GaSI in Pmn21, neutral I vacancy, 36-atom cell, from the pure elements | r2SCAN+D4 | defect formation energy: 2.22 eV
La2Rh3Al in R-3m, neutral Al-on-Rh antisite, 24-atom cell, from the pure elements | PET-OMAD-S (machine-learned potential) | defect formation energy: 0.60 eV
NiCu5 in Amm2, neutral Cu vacancy (site 1 of 5), 36-atom cell, Ni-rich | r2SCAN+rVV10 | defect formation energy: 1.47 eV
La₄SbAs₂Te in No. 10, neutral lanthanum vacancy (next to 3 As, 1 Sb and 2 Te), 32-atom cell, from the pure elements | DFT (PBEsol) | defect formation energy: 4.20 eV
Ag₁₄PdPt in No. 38, neutral silver vacancy (site 5 of 7), 32-atom cell, from the pure elements | SevenNet-l3i5 (machine-learned potential) | defect formation energy: 1.10 eV
WVNb in No. 74, neutral vanadium vacancy, 36-atom cell, from the pure elements | SOGGA11 (remark: doubtful: it includes the strain energy of another functional's geometry) | defect formation energy: 2.59 eV
ReOCl₄ in No. 79, neutral oxygen vacancy, 30-atom cell, from the pure elements | r2SCAN+rVV10 (remark: doubtful) | defect formation energy: 2.77 eV
CuRb₂Br₃ in No. 62, neutral bromine vacancy (site 2 of 3), 48-atom cell, from the pure elements | DFT (PBEsol) (remark: doubtful: the cell, or its vacuum, may be too small for this result) | defect formation energy: 3.92 eV
tantalum tetrachloride in No. 12, neutral chlorine vacancy (site 1 of 3), 40-atom cell, Cl-rich | optB88-vdW (remark: doubtful: it includes the strain energy of another functional's geometry) | defect formation energy: 4.21 eV
AuPd₃La₂P₄ in No. 115, neutral phosphorus-on-gold antisite, 40-atom cell, from the pure elements | r2SCAN+SOC (remark: doubtful: it includes the strain energy of another functional's geometry) | defect formation energy: 1.05 eV
YKRb₂F₆ in No. 14, neutral fluorine vacancy (site 2 of 3), 40-atom cell, from the pure elements | SevenNet-0 (machine-learned potential) | defect formation energy: 4.35 eV
Hf₄SiC₂ in No. 11, neutral silicon vacancy, 28-atom cell, from the pure elements | r2SCAN+SOC (remark: doubtful: it includes the strain energy of another functional's geometry) | defect formation energy: 2.80 eV
GeSi₈C₃ in No. 25, neutral silicon vacancy (site 2 of 5), 48-atom cell, from the pure elements | PET-OMat-S (machine-learned potential) | defect formation energy: 0.73 eV
Cu₂Sc₃CsTe₆ in No. 12, neutral tellurium vacancy (next to 4 Sc), 36-atom cell, from the pure elements | r2SCAN+D3(BJ)-ATM (remark: doubtful) | defect formation energy: 3.74 eV
Nb2WAlC2 in P63mc, neutral C vacancy (next to 3 Nb and 3 W), 48-atom cell, from the pure elements | DFT (PBEsol) | defect formation energy: 0.53 eV
Pt₂TaS₂Se₄ in No. 156, neutral sulfur-on-selenium antisite (site 2 of 4), 36-atom cell, from the pure elements | vdW-DF-cx (remark: doubtful: it includes the strain energy of another functional's geometry) | defect formation energy: -0.70 eV